DFT results

HfCo3B2 (space group P6/mmm) | r²SCAN | modulus of elasticity in shear 176 GPa | modulus of elasticity 435 GPa
Cs2AgTaTeS3 (space group Cc) | r2SCAN+rVV10 | modulus of elasticity in shear 5 GPa | modulus of elasticity 14 GPa
fergusonite YNbO4 | r²SCAN | modulus of elasticity in shear 63 GPa | modulus of elasticity 167 GPa
LaAcN2 (space group #33) | r2SCAN+rVV10 | modulus of elasticity in shear 18 GPa | modulus of elasticity 50 GPa